Crystal, Space group, System, Functional, Remark, Ballistic conductance per width (Fermi level shifted by -0.2 eV) [G₀/nm], Ballistic conductance per width (Fermi level shifted by -0.1 eV) [G₀/nm], Ballistic conductance per width (Fermi level shifted by +0.1 eV) [G₀/nm], Ballistic conductance per width (Fermi level shifted by +0.2 eV) [G₀/nm]
iridium, Fm-3m, "unsupported (110) film with a thickness of 0.68 nm, made, thickness: 5 atomic layers, top-side adsorbate: ordered N at 9.5 atoms/nm², temperature: 300 K, transport direction: [1-10]", RPBE on rescaled r2SCAN geometries, not checked against measurements, 10.8, 11.3, 12.4, 12.8